{"compound": "BaCuLuS2Te", "space_group": "#63", "method": "SCAN0", "theoretical band gap [eV]": 2.01}
{"compound": "Cd3HgS4", "space_group": "#38", "system": "+0.75% biaxial strain in the (010) plane", "method": "v2-sregTM", "theoretical band gap [eV]": 0.94}
{"compound": "CaInBr6", "space_group": "Fm-3m", "method": "HSE06 hybrid DFT", "theoretical band gap [eV]": 0.00}
{"compound": "Ir2SSeSn2", "space_group": "#7", "system": "+2.4% biaxial strain in the (010) plane, other dimensions held", "method": "DFT-LDA", "theoretical band gap [eV]": 0.52}